DFT results

formula & symmetry & case & theory & remark & result \\
\hline
cubic perovskite strontium titanate & - & point defect $\mathrm{Ba_{Sr}}$ & DFT (r2SCAN) & this charge state isn't settled & r$_{min}$(Ba–O), charge state q = +2 2.64 Å; off-centre displacement of the Ba atom at charge +2 0.08 Å \\
AlN & P63mc & ordered alloy with Sn on 1 of 8 Al sites, wurtzite structure, neutral Al7SnN8 cell of symmetry Cm, in tension along [0001], other stresses relaxed & DFT (r2SCAN) & the cell distorts with no load, and only one orientation of that was followed & magnetic moment per 16-atom cell at 0% tensile strain 0.74 μ_B; magnetic moment per 16-atom cell at 1% tensile strain 0.77 μ_B; magnetic moment per 16-atom cell at 2.5% tensile strain 0.80 μ_B; magnetic moment per 16-atom cell at 5% tensile strain 0.84 μ_B; magnetic moment per 16-atom cell at 7.5% tensile strain 0.88 μ_B; magnetic moment per 16-atom cell at 10% tensile strain 0.90 μ_B \\